DFT results

CaMoON2 in #1
functional: r2SCAN + spin-orbit coupling
valence-band spin splitting Δv: 0.00 meV
CB spin splitting: 7 meV

Cd2P6O17 in #14
functional: r2SCAN + spin-orbit coupling
valence-band spin splitting Δv: 0.00 meV
VB spin-splitting coefficient α: 0.00 eV Å
CB spin splitting: 0.00 meV
spin-splitting coefficient α for conduction electrons: 0.00 eV Å

Rb3LuV2O8 in #164
functional: r2SCAN + spin-orbit coupling
valence-band spin splitting Δv: 0.00 meV
VB spin-splitting coefficient α: 0.00 eV Å
CB spin splitting: 0.00 meV
spin-splitting coefficient α for conduction electrons: 0.00 eV Å

Cd(C2H6OS)2(SCN)2 in #2
functional: r2SCAN + spin-orbit coupling
valence-band spin splitting Δv: 0.00 meV
VB spin-splitting coefficient α: 0.00 eV Å
CB spin splitting: 0.00 meV
spin-splitting coefficient α for conduction electrons: 0.00 eV Å

Rb7O2Cl3 in I4/mmm
functional: r2SCAN + spin-orbit coupling
valence-band spin splitting Δv: 0.00 meV
VB spin-splitting coefficient α: 0.00 eV Å
CB spin splitting: 0.00 meV
spin-splitting coefficient α for conduction electrons: 0.00 eV Å

Cs4BeSb2 in #166
functional: r2SCAN + spin-orbit coupling
valence-band spin splitting Δv: 0.00 meV
VB spin-splitting coefficient α: 0.00 eV Å
CB spin splitting: 0.00 meV
spin-splitting coefficient α for conduction electrons: 0.00 eV Å

ordered Hf0.5Ti0.5O2 in #88
functional: r2SCAN + spin-orbit coupling
valence-band spin splitting Δv: 0.00 meV
VB spin-splitting coefficient α: 0.00 eV Å
CB spin splitting: 0.00 meV
spin-splitting coefficient α for conduction electrons: 0.00 eV Å

Na3CaIn3Cl8 in R-3m
functional: r2SCAN + spin-orbit coupling
valence-band spin splitting Δv: 0.00 meV
VB spin-splitting coefficient α: 0.00 eV Å
CB spin splitting: 0.00 meV
spin-splitting coefficient α for conduction electrons: 0.00 eV Å

Zn2InGaO5 in #194
functional: r2SCAN + spin-orbit coupling
valence-band spin splitting Δv: 0.00 meV
VB spin-splitting coefficient α: 0.00 eV Å
CB spin splitting: 0.00 meV
spin-splitting coefficient α for conduction electrons: 0.00 eV Å

Na2NiRh2Se6 in #12
functional: r2SCAN + spin-orbit coupling
valence-band spin splitting Δv: 0.00 meV
VB spin-splitting coefficient α: 0.00 eV Å
CB spin splitting: 0.00 meV
spin-splitting coefficient α for conduction electrons: 0.00 eV Å

CuAlAt4 in #82
functional: r2SCAN + spin-orbit coupling
valence-band spin splitting Δv: 2 meV
VB spin-splitting coefficient α: 0.12 eV Å
CB spin splitting: 5 meV
spin-splitting coefficient α for conduction electrons: 0.34 eV Å

KAgCr2O7 in Pnma
functional: r2SCAN + spin-orbit coupling
valence-band spin splitting Δv: 0.00 meV
VB spin-splitting coefficient α: 0.00 eV Å
CB spin splitting: 0.00 meV
spin-splitting coefficient α for conduction electrons: 0.00 eV Å

C22H18Cl4O4 in #12
functional: r2SCAN + spin-orbit coupling
valence-band spin splitting Δv: 0.00 meV
VB spin-splitting coefficient α: 0.00 eV Å
CB spin splitting: 0.00 meV
spin-splitting coefficient α for conduction electrons: 0.00 eV Å

Sr14Nb6O29 in #1
functional: r2SCAN + spin-orbit coupling
valence-band spin splitting Δv: 0.00 meV
CB spin splitting: 0.00 meV

PdPBr3 in #12
functional: r2SCAN + spin-orbit coupling
valence-band spin splitting Δv: 0.00 meV
VB spin-splitting coefficient α: 0.00 eV Å
CB spin splitting: 0.00 meV
spin-splitting coefficient α for conduction electrons: 0.00 eV Å

WOF4 in #79
functional: r2SCAN + spin-orbit coupling
valence-band spin splitting Δv: 27 meV
CB spin splitting: 25 meV
spin-splitting coefficient α for conduction electrons: 0.14 eV Å

Cs2SrCeO4 in P2/m
functional: r2SCAN + spin-orbit coupling
valence-band spin splitting Δv: 0.00 meV
VB spin-splitting coefficient α: 0.00 eV Å
CB spin splitting: 0.00 meV
spin-splitting coefficient α for conduction electrons: 0.00 eV Å

CaGa2SnO6 in #146
functional: r2SCAN + spin-orbit coupling
valence-band spin splitting Δv: 6 meV
CB spin splitting: 0.00 meV

Fr2AgCl7 in #139
functional: r2SCAN + spin-orbit coupling
valence-band spin splitting Δv: 0.00 meV
VB spin-splitting coefficient α: 0.00 eV Å
CB spin splitting: 0.00 meV
spin-splitting coefficient α for conduction electrons: 0.00 eV Å

Na2LiVS4 in #31
functional: r2SCAN + spin-orbit coupling
valence-band spin splitting Δv: 0.00 meV
CB spin splitting: 0.00 meV

MgSO4 in #82
functional: r2SCAN + spin-orbit coupling
valence-band spin splitting Δv: 0.00 meV
CB spin splitting: 0.00 meV

Rb2LiBiCl6 in Fm-3m
functional: r2SCAN + spin-orbit coupling
valence-band spin splitting Δv: 0.00 meV
VB spin-splitting coefficient α: 0.00 eV Å
CB spin splitting: 0.00 meV
spin-splitting coefficient α for conduction electrons: 0.00 eV Å

Li3LuBr6 in C2
functional: r2SCAN + spin-orbit coupling
valence-band spin splitting Δv: 0.00 meV
CB spin splitting: 0.00 meV
spin-splitting coefficient α for conduction electrons: 0.06 eV Å

AgZnIrF6 in #163
functional: r2SCAN + spin-orbit coupling
valence-band spin splitting Δv: 0.00 meV
VB spin-splitting coefficient α: 0.00 eV Å
CB spin splitting: 0.00 meV
spin-splitting coefficient α for conduction electrons: 0.00 eV Å

Ag3Sn2Ge3P6 in #217
functional: r2SCAN + spin-orbit coupling
valence-band spin splitting Δv: 3 meV
CB spin splitting: 0.00 meV

Ca2I3Br in P-3m1
functional: r2SCAN + spin-orbit coupling
valence-band spin splitting Δv: 0.00 meV
VB spin-splitting coefficient α: 0.00 eV Å
CB spin splitting: 0.00 meV
spin-splitting coefficient α for conduction electrons: 0.00 eV Å

C28H28Br2Cd2N4O10 in #2
functional: r2SCAN + spin-orbit coupling
valence-band spin splitting Δv: 0.00 meV
VB spin-splitting coefficient α: 0.00 eV Å
CB spin splitting: 0.00 meV
spin-splitting coefficient α for conduction electrons: 0.00 eV Å

elpasolite-type Cs2AgInF6
functional: r2SCAN + spin-orbit coupling
valence-band spin splitting Δv: 0.00 meV
VB spin-splitting coefficient α: 0.00 eV Å
CB spin splitting: 0.00 meV
spin-splitting coefficient α for conduction electrons: 0.00 eV Å

MgTa2O6 in #150
functional: r2SCAN + spin-orbit coupling
valence-band spin splitting Δv: 3 meV
CB spin splitting: 4 meV

C6H8N4O2 in #14
functional: r2SCAN + spin-orbit coupling
valence-band spin splitting Δv: 0.00 meV
VB spin-splitting coefficient α: 0.00 eV Å
CB spin splitting: 0.00 meV
spin-splitting coefficient α for conduction electrons: 0.00 eV Å

alpha-cristobalite-type BeF2
functional: r2SCAN + spin-orbit coupling
valence-band spin splitting Δv: 0.00 meV
CB spin splitting: 0.00 meV

LaTa(PO4)2(SO4) in #9
functional: r2SCAN + spin-orbit coupling
valence-band spin splitting Δv: 0.00 meV
CB spin splitting: 3 meV